Simulation summary

reaction Ru(cymene)* → Ru(cyclo[C(CH(CH2)(CH3))CHCHC(CH3)CHCH])* + H* on Ru(10-15), cymene: p-cymene; r2SCAN+rVV10//rev-vdW-DF2 (remark: this method puts whole depositions too far uphill); energy change of the surface reaction, each species adsorbed on its own -0.40 eV
reaction of adsorbed cyclo[C(CH₂)CHCHCHCHCH] with adsorbed O to adsorbed cyclo[C(CH)CHCHCHCHCH] and OH on Mo(110); RPBE//rev-vdW-DF2 (remark: not checked against measurements); energy change of the surface reaction, each species adsorbed on its own 1.05 eV